Pb2SrK2Se4 (space group C2/m, no. 12) / DFT-LDA / computed energy gap 1.0 eV
beta-molybdenum diboride (space group R-3m, no. 166) / HSE06 hybrid DFT / density of states within about 0.2 eV of the Fermi energy 0.254 states/eV per atom
Zr2SSe2Te (space group P3m1, no. 156) / PET-MAD-S 1.6 (machine-learned potential) (remark: doubtful: it includes the strain energy of another functional's geometry) / heat of formation -1.5 eV per atom
AsSb3Se3Te3 (space group Pm) / r²SCAN+rVV10 / mean bond length between the As site and its 6 nearest neighbours 2.904 angstrom
Sn5Cu (space group Cmmm, no. 65) / r2SCAN meta-GGA / density of states within about 0.2 eV of the Fermi energy 0.466 states/eV per atom
GaKGeS4 (space group I-4, no. 82) / DFT (PBEsol) / heat of formation -0.7 eV per atom
SnTiO4 (space group I-4m2, no. 119) / RS-DDH / computed energy gap 4.2 eV
AlGa3PAs3 (space group P3m1, no. 156), -1% (0001) biaxial strain / r2SCAN meta-GGA / min. optical phonon freq. at Γ (imag. as negative) 52.84 cm⁻¹
ScGaO3 (space group R3c, no. 161) / r2SCAN meta-GGA / min. optical phonon freq. at Γ (imag. as negative) 175.0 cm⁻¹ / average lattice thermal conductivity at 300 K 9.790 W/(m K) / in-plane (⊥ c) lattice thermal conductivity at 300 K 9.672 W/(m K) / c-axis κ_lat at 300 K 10.03 W/(m K) / directionally averaged lattice thermal conductivity at 300 K without isotope scattering 9.823 W/(m K)
ScK3Cl6 (space group R-3, no. 148), under uniaxial strain of +2.4% in the [0001] direction / HSE06 hybrid DFT / min. optical phonon freq. at Γ (imag. as negative) 53.23 cm⁻¹
Al6ZnCuLa2 (space group P4mm, no. 99) / DFT (PBEsol) (remark: doubtful) / density of states within about 0.2 eV of the Fermi energy 0.251 states/eV per atom
nickel monotelluride (NiTe) (space group Cmcm, no. 63), constrained to the PtTe lattice / HISS+SOC / computed energy gap 0.0 eV
BiSrCdAsO6 (space group R3, no. 146) / DFT (PBEsol) / V/N 13 Å³/atom
Sc2SnSe2S2 (space group Cm) / SOGGA / E_mix (ref. Sc2SnSe4 and Sc2SnS4, both C2/m) 0.081 meV per atom
SnGe3C2 (space group P3m1), at 5 GPa / PET-MAD-S 1.6 (machine-learned potential) / min. optical phonon freq. at Γ (imag. as negative) 81.72 cm⁻¹
NiCu2Zn3 (space group P4/mmm) / DFT (PBEsol) (remark: doubtful) / polarization-averaged intraband plasma energy 7.497 eV / intraband plasma energy for polarisation parallel to the basal plane 7.018 eV
TlSiS3 (space group P-31m, no. 162), +0.5% (0001) biaxial strain / r²SCAN+D3(BJ) / ε⊥ (normal to the (0001) plane) -0.249 %
Nb2ZnC (space group P63/mmc), +2% biaxial strain in the (10-10) plane, other dimensions held / WC / density of states within about 0.2 eV of the Fermi energy 0.408 states/eV per atom / strain-induced change in total energy 13.80 meV per atom / mean in-plane normal stress in the tension-positive convention 7.108 GPa
Sn7Ge3PbSi (space group P3m1), at 4.5 GPa / HSE06 hybrid DFT / density of states within about 0.4 eV of the Fermi energy 0.035 states/eV per atom
monoclinic gallium sesquiselenide, +1.6% (001) biaxial strain / r²SCAN+rVV10 / strain-induced change in total energy 3.315 meV per atom / mean in-plane normal stress in the tension-positive convention 1.292 GPa
TiIr4Al5 (space group P4/mmm) / DFT (PBEsol) / bulk modulus 198 GPa
Ca4SbTe2Cl (space group I4/mmm) / r2SCAN meta-GGA / computed energy gap 1.6 eV
AlIr2Si (space group Fm-3m, no. 225) / TM / heat of formation -0.6 eV per atom
Sn2HgMgAs3P (space group P1, no. 1) / DFT-LDA / V/N 26 Å³/atom
ZnSr2Mg (space group P4/mmm, no. 123) / vdW-DF2 / bulk modulus 20 GPa
TlK2AsCl6 (space group R3, no. 146), +1.6% (11-20) biaxial strain / DFT (PBEsol) / strain-induced change in total energy 1.000 meV per atom / mean in-plane normal stress in the tension-positive convention 0.322 GPa
dehydroxylated pyrophyllite (Al2Si4O11) (space group P-1, no. 2) / SCAN+rVV10 (remark: doubtful: it includes the strain energy of another functional's geometry) / heat of formation -3.2 eV per atom
2H-VS2 (space group P63/mmc) / BEEF-vdW / V/N 19 Å³/atom
BiAlCdS (space group R3m, no. 160) / DFT (PBEsol) / heat of formation -0.3 eV per atom
VNbCN (space group P-6m2, no. 187) / HSE12s / maximum site-projected spin moment 1.488 μB
GaHf2N (space group P6_3/mmc, no. 194), under uniaxial strain of +0.5% in the [1-100] direction / PET-OMat-S (machine-learned potential) (remark: without LO-TO splitting) / maximum zone-center phonon frequency (no LO-TO splitting) 533 cm⁻¹
Zn4CaSi3 (space group P4/mmm, no. 123) / mBEEF / density of states within about 0.2 eV of the Fermi energy 0.179 states/eV per atom